First-principles data

formula; case; method; remark; result
pristine W(110); "reaction [C6H5N]H* + Ta(NtBu)(NMe2)3 → [C6H5N]Ta(NtBu)(NMe2)2* + HNMe2 (Ta(NtBu)(NMe2)3 = (tert-butylimido)tris(dimethylamido)tantalum) at a full inhibitor layer of aniline (bound by aniline → C6H6N* + ½ H2; 2.7 per nm²), less one molecule per cell,, 1.48 nm² cell, gas at 10 Pa"; transition-state theory on r2SCAN+rVV10; "not checked against measurements; from a constrained structure, not a true saddle; its electronic state is in doubt; with estimated vibrations"; "lg(A/s⁻¹) for the forward reaction of the adsorbed reactant, T = 250 °C 9.1; decadic logarithm of the rate coefficient in s⁻¹ for reaction out of the adsorbed state at 250 °C 3.2"
a-HfO2 with an OH site density of 6.7 sites/nm²; reaction SiMe2(C2H4CF3)(NMe2) → SiMe2(C2H4CF3)* + NMe2* (SiMe2(C2H4CF3)(NMe2) = (dimethylamino)dimethyl(3,3,3-trifluoropropyl)silane), 1.19 nm² cell, gas at 10 Pa; transition-state theory on r2SCAN+rVV10; "this method missed its lab check on sticking probabilities; one patch of a glass that a learned potential made; other bonds change too; the saddle covers only part of the step; with estimated vibrations"; "lg(A/s⁻¹) for the forward reaction of the adsorbed reactant, T = 250 °C 12.2; decadic logarithm of the rate coefficient in s⁻¹ for reaction out of the adsorbed state at 250 °C 3.4"
clean (100) surface of TiN; "reaction [C4H11Si]* + Ru(tmm)(CO)3 → [C4H11Si]Ru(tmm)(CO)2* + CO (Ru(tmm)(CO)3 = tricarbonyl(trimethylenemethane)ruthenium) at a full inhibitor layer of butylsilane (bound by SiH3(nBu) → SiC4H11* + ½ H2; 5.6 per nm²), less one molecule per cell,, 1.78 nm² cell, gas at 10 Pa"; transition-state theory on r2SCAN+rVV10; "not checked against measurements; from a constrained structure, not a true saddle; with estimated vibrations"; "lg(A/s⁻¹) for the forward reaction of the adsorbed reactant, T = 250 °C 11.3; decadic logarithm of the rate coefficient in s⁻¹ for reaction out of the adsorbed state at 250 °C -32.3"
pristine Ru(0001); "reaction [C5H6O2]H* + CoCp2 → [C5H6O2]Co(C5H5)* + CpH (CoCp2 = bis(cyclopentadienyl)cobalt) at a full inhibitor layer of acetylacetone (enol) (bound by Hacac → C5H7O2* + ½ H2; 2.5 per nm²), less one molecule per cell,, 1.57 nm² cell, gas at 10 Pa"; transition-state theory on r2SCAN+rVV10; "not checked against measurements; a structure isn't fully relaxed; from a constrained structure, not a true saddle; with estimated vibrations"; "lg(A/s⁻¹) for the forward reaction of the adsorbed reactant, T = 250 °C 11.7; decadic logarithm of the rate coefficient in s⁻¹ for reaction out of the adsorbed state at 250 °C -9.8"
wurtzite-type CoO(0001) surface with a bridging OH coverage of 5.7 nm⁻² (model of the native oxide of Co); reaction HfCp2Me2 → Hf(C5H5)2Me* + Me* (HfCp2Me2 = bis(cyclopentadienyl)dimethylhafnium), 1.40 nm² cell, gas at 10 Pa; transition-state theory on r2SCAN+rVV10; "this method missed its lab check on sticking probabilities; a lower path may exist"; "lg(A/s⁻¹) for the forward reaction of the adsorbed reactant, T = 250 °C 10.9; decadic logarithm of the rate coefficient in s⁻¹ for reaction out of the adsorbed state at 250 °C 6.3"
a-Al2O3 with an OH site density of 7.2 sites/nm²; "reaction O-H* + WCl5 → O-WCl4* + HCl at a full inhibitor layer of bis(dimethylamino)dimethylsilane (bound by SiMe2(NMe2)2 + H* → SiC4H12N* + C2H7N; 1.8 per nm²), 1.11 nm² cell, gas at 10 Pa"; transition-state theory on r2SCAN+rVV10; "not checked against measurements; from a constrained structure, not a true saddle; one patch of a glass that a learned potential made; the slab has a lower form; the top may be a constrained point on the way into the layer; with estimated vibrations"; lg(A/s⁻¹) for the forward reaction of the adsorbed reactant, T = 400 °C 14.2
amorphous MoO3 with 4.1 OH per nm² (a model of molybdenum's native oxide); "reaction [C4H9S]* + Ru(tmm)(CO)3 → [C4H9S]Ru(tmm)(CO)2* + CO (Ru(tmm)(CO)3 = tricarbonyl(trimethylenemethane)ruthenium) at a full inhibitor layer of butanethiol (bound by BuSH + OH* → C4H9S* + H2O; 4.1 per nm²), less one molecule per cell,, 1.46 nm² cell, gas at 10 Pa"; transition-state theory on r2SCAN+rVV10; "not checked against measurements; from a constrained structure, not a true saddle; one patch of a glass that a learned potential made; with estimated vibrations"; "lg(A/s⁻¹) for the forward reaction of the adsorbed reactant, T = 250 °C 13.2; decadic logarithm of the rate coefficient in s⁻¹ for reaction out of the adsorbed state at 250 °C -5.5"
pristine Mo(110); "reaction [C8H17S]* + MoO2Cl2 → Cl* + [C8H17S]MoO2Cl* at a full inhibitor layer of 1-octanethiol (bound by OctSH → C8H17S* + ½ H2; 5.9 per nm²), 1.54 nm² cell, gas at 10 Pa"; transition-state theory on r2SCAN+rVV10; "not checked against measurements; from a constrained structure, not a true saddle; the top may be a constrained point on the way into the layer; with estimated vibrations"; lg(A/s⁻¹) for the forward reaction of the adsorbed reactant, T = 400 °C 12.2
bare Cu(111); "reaction [C4H9S]* + Ru(tmm)(CO)3 → [C4H9S]Ru(tmm)(CO)2* + CO (Ru(tmm)(CO)3 = tricarbonyl(trimethylenemethane)ruthenium) at a full inhibitor layer of diethyl sulfide (bound by Et2S → C4H9S* + ½ H2; 2.7 per nm²), 1.48 nm² cell, gas at 10 Pa"; transition-state theory on r2SCAN+rVV10; "not checked against measurements; an unconfirmed saddle; with estimated vibrations"; "lg(A/s⁻¹) for the forward reaction of the adsorbed reactant, T = 250 °C 12.6; decadic logarithm of the rate coefficient in s⁻¹ for reaction out of the adsorbed state at 250 °C -2.4; base-10 logarithm of the reactive sticking coefficient, 250 °C -17.2"
pristine Pt(111); "reaction [C4H10O3P]* + Ru(tmm)(CO)3 → [C4H10O3P]Ru(tmm)(CO)2* + CO (Ru(tmm)(CO)3 = tricarbonyl(trimethylenemethane)ruthenium) at a full inhibitor layer of butylphosphonic acid (bound by BuPO3H2 → PC4H10O3* + ½ H2; 4.8 per nm²), less one molecule per cell,, 1.67 nm² cell, gas at 10 Pa"; transition-state theory on r2SCAN+rVV10; "not checked against measurements; from a constrained structure, not a true saddle; the reference layer relaxed to a lower form; with estimated vibrations"; "lg(A/s⁻¹) for the forward reaction of the adsorbed reactant, T = 250 °C 11.8; decadic logarithm of the rate coefficient in s⁻¹ for reaction out of the adsorbed state at 250 °C -6.6"
α-cristobalite SiO2(101) slab terminated by single silanols at a coverage of 4.9 nm⁻²; "reaction O-[C3H9Si]* + HfCl4 → O-HfCl3* + [C3H9Si]Cl at a full inhibitor layer of (dimethylamino)trimethylsilane (bound by SiMe3(NMe2) + H* → SiC3H9* + C2H7N; 2.5 per nm²), less one molecule per cell,, 1.63 nm² cell, gas at 10 Pa"; transition-state theory on r2SCAN+rVV10; "not checked against measurements; with estimated vibrations"; "lg(A/s⁻¹) for the forward reaction of the adsorbed reactant, T = 250 °C 13.1; decadic logarithm of the rate coefficient in s⁻¹ for reaction out of the adsorbed state at 250 °C -7.6"
bare CoSi2(111) slab with a Si-Co-Si top trilayer; "reaction Hf(NMe2)4 → C8H23HfN4* + H* (by C-H scission; Hf(NMe2)4 = tetrakis(dimethylamido)hafnium) at a full inhibitor layer of aniline (bound by aniline → C6H6N* + H*; 3.6 per nm²), less one molecule per cell,, 1.10 nm² cell, gas at 10 Pa"; transition-state theory on r2SCAN+rVV10; "not checked against measurements; an unconfirmed saddle; with estimated vibrations"; "lg(A/s⁻¹) for the forward reaction of the adsorbed reactant, T = 250 °C 6.5; decadic logarithm of the rate coefficient in s⁻¹ for reaction out of the adsorbed state at 250 °C -0.8"
AlN(0001), with NH2 on three in four of the top Al atoms and NH3 on the rest, carrying the product of N-H* + MoO2(acac)2 → N-MoO(OH)(acac)2*; reaction MoO(OH)(acac)2* + H2 → (MoO(OH)(acac)2·H2)* (with its H-H bond parted), 1.00 nm² cell, gas at 10 Pa; transition-state theory on r2SCAN+rVV10; "not checked against measurements; the path was followed in a higher electronic state; the polar slab has an unscreened field; the precursor's own reaction is doubtful; the reference surface relaxed to a lower form; with estimated vibrations"; "lg(A/s⁻¹) for the forward reaction of the adsorbed reactant, T = 250 °C 12.3; decadic logarithm of the rate coefficient in s⁻¹ for reaction out of the adsorbed state at 250 °C -3.4"
distorted bare cubic TaN(100) surface; "reaction [C2H5O]* + HfCl4 → Cl* + [C2H5O]HfCl3 at a full inhibitor layer of ethanol (bound by EtOH → C2H5O* + ½ H2; 7.8 per nm²), 1.54 nm² cell, gas at 10 Pa"; transition-state theory on r2SCAN+rVV10; "not checked against measurements; a structure isn't fully relaxed; from a constrained structure, not a true saddle; its electronic state is in doubt; the ideal slab's distortion is peculiar to this cell; with estimated vibrations"; "lg(A/s⁻¹) for the forward reaction of the adsorbed reactant, T = 250 °C 11.6; decadic logarithm of the rate coefficient in s⁻¹ for reaction out of the adsorbed state at 250 °C -34.2"
hydroxylated hexagonal La2O3(0001) slab with a surface OH concentration of 10.0 nm⁻²; reaction O-H* + MoF6 → O-MoF5* + HF (with that O pulled off the surface in the product's settled form), 1.20 nm² cell, gas at 10 Pa; transition-state theory on r2SCAN+rVV10; "this method missed its lab check on sticking probabilities; a higher saddle may lie on the way; an unconfirmed saddle; an upper limit; includes a surface proton's move; the slab has a lower form; the surface has many forms, and lower ones may exist"; "lg(A/s⁻¹) for the forward reaction of the adsorbed reactant, T = 250 °C 11.9; decadic logarithm of the rate coefficient in s⁻¹ for reaction out of the adsorbed state at 250 °C -4.7"
pristine Co(0001); "reaction [C6H5N]H* + CoCp(CO)2 → [C6H5N]Co(CO)2* + CpH (CoCp(CO)2 = dicarbonyl(cyclopentadienyl)cobalt) at a full inhibitor layer of aniline (bound by aniline → C6H6N* + ½ H2; 2.0 per nm²), 1.47 nm² cell, gas at 10 Pa"; transition-state theory on r2SCAN+rVV10; "not checked against measurements; with estimated vibrations"; "lg(A/s⁻¹) for the forward reaction of the adsorbed reactant, T = 250 °C 11.6; decadic logarithm of the rate coefficient in s⁻¹ for reaction out of the adsorbed state at 250 °C 3.3"
a-Ta2O5 with an OH site density of 4.7 sites/nm²; "reaction O-H* + MoCl5 → O-MoCl4* + HCl at a full inhibitor layer of acetylacetone (enol) (bound by Hacac + OH* → C5H7O2* + H2O; 3.1 per nm²), 1.27 nm² cell, gas at 10 Pa"; transition-state theory on r2SCAN+rVV10; "not checked against measurements; one patch of a glass that a learned potential made; the slab has a lower form; with estimated vibrations"; lg(A/s⁻¹) for the forward reaction of the adsorbed reactant, T = 400 °C 13.2